Calculated properties

According to r2SCAN on HSE06 geometries, a Se substitutional paired with an interstitial H atom in diamond cubic elemental silicon (charge 0, spin 1/2, about C3v symmetry, nucleus: Se with 3 Si at 2.45 Å, part of the defect, 2.45 Å from the atom with the most spin) (remark: the cell is far too small for this state; the isotropic part lacks core polarization; in a test radical the isotropic part was over 25% off the all-electron value) has an isotropic ⁷⁷Se hyperfine coupling a of 803 MHz and an axial ⁷⁷Se hyperfine coupling b (A∥ = a + 2b) of 19.9 MHz.

At the DFT-HSE06 level, a Se atom occupying a P lattice site paired with the P vacancy in ZB indium monophosphide (charge +1, spin 1/2, about C1 symmetry, nucleus: Se with 4 In at 2.67 to 3.10 Å, part of the defect, 6.17 Å from the atom with the most spin) (remark: this charge is never the stable one; the isotropic part lacks core polarization; in a test radical the isotropic part was over 25% off the all-electron value) shows an isotropic ⁷⁷Se hyperfine coupling a of 141 MHz and an axial ⁷⁷Se hyperfine coupling b (A∥ = a + 2b) of 4.74 MHz.